When an O atom (bonded to 2 Ga and 1 Zn; 2.69 Å from the defect) at an O vacancy (charge 0; the missing O was bonded to 2 Ga and 2 Zn; nearest metals Ga at 1.5 Å, Ga at 1.6 Å, Zn at 2.5 Å, Zn at 2.8 Å and Zn at 3.3 Å) in amorphous indium gallium zinc oxide with an atomic ratio of In:Ga:Zn = 1:1:4 is calculated with r2SCAN (remark: such values missed their lab check; a learned potential made the glass; includes a lasting rearrangement of the glass), the quadrupole coupling C_Q of ¹⁷O is 5.80 MHz and the field-gradient asymmetry η is 0.16.

When an F atom (bonded to Ta of the surface; one of 2 alike) of reacted CF2 (split into C (on N and Ta) and 2 × F (on Ta)) on clean c-TaN(100) with a distorted structure (surface coverage 0.65 nm⁻²) is calculated with r2SCAN ΔSCF on r2SCAN+rVV10 geometries (remark: not checked against measurements; the thin slab distorts; the surface is metastable, as it has a lower form; the slab is probably too thin, so it may be 0.4 eV off; other products may be lower), the core-level F 1s binding-energy shift (relative to F bonded to C in gaseous CF2, after adding the adsorbate-free surface's work function) is -7.94 eV, the initial-state part of the F 1s shift (relative to F bonded to C in gaseous CF2, after adding the adsorbate-free surface's work function) is -4.21 eV and the final-state (screening) part of the F 1s shift (relative to F bonded to C in gaseous CF2, after adding the adsorbate-free surface's work function) is -3.73 eV.

We ran LAK on r2SCAN geometries on an O atom (bonded to 3 In at 2.05 to 2.08 Å) in In2O3 in the amorphous state (melt-quench model no. 7, without defects) (remark: such values missed their lab check; a learned potential made the glass) and found that its quadrupole coupling C_Q of ¹⁷O is 5.37 MHz.

We ran PBEsol on the band of the scissor of NH2 bonded to Ru and Si (one mode per cell) at the reacting site after the step Ru(chd)(CO)3 → Ru(chd)(CO)2* + CO (chd = 1,3-cyclohexadiene) on β-Si3N4(0001) with 6.0 NH2 and 6.0 NH per nm² (1.5 nm² cell) (remark: such values missed their lab check in r2SCAN+rVV10; the product may have lower forms) and found that its harmonic wavenumber is 1523 cm-1.

We ran PBEsol ΔSCF on r2SCAN+rVV10 geometries on a Hf atom (in C4H12HfN2; bonded to 2 N, and to 3 O of the surface) of the adsorbed product of the step Hf(NMe2)3* → Hf(NMe2)2* + NMe2* (earlier: Hf(NMe2)4 dissociates at its bond to NMe2) on bare amorphous InGaZnO4 (coverage 0.86 per nm²) (remark: not checked against measurements; one small patch, and a learned potential made the glass; the product may have lower forms; less sure for a transition metal in a compound) and found that its core-level Hf 4f7/2 binding-energy shift (relative to Hf bonded to 4 N in gaseous Hf(NMe2)4) is 0.97 eV.

We ran PBEsol on migration of W along a Σ3 [1-10](111) symmetric tilt grain boundary in fcc-Rh (remark: the same calculation in r2SCAN missed its lab check) and found that its activation energy including any defect formation (along [1-10]) is 3.97 eV, its activation energy including any defect formation (along [11-2]) is 3.97 eV, its activation energy in the easiest direction minus the bulk's is -0.46 eV and its activation energy in the easiest direction minus the bulk's, plus the segregation energy is -0.53 eV.

We ran PBEsol on HSE06 geometries on the point defect Pd_Ga in GaAs (gallium(III) arsenide) (charge -1, spin 1, about C3v symmetry, nucleus: Pd with 4 As at 2.44 to 2.46 Å, part of the defect and with the most spin) (remark: the ground state is unsure; sensitive to the k-mesh) and found that its net spin on the atom (in its Voronoi cell) is 0.563 electrons.

We ran r2SCAN with HSE06 band edges on interstitial F in cubic La2O3 (Ia-3) (with the pure elements as reservoirs) (remark: a lower state may be missing; not checked against measurements) and found that its formation energy with Fermi level in mid gap is -4.21 eV and its most stable charge with Fermi level in mid gap is -1 e.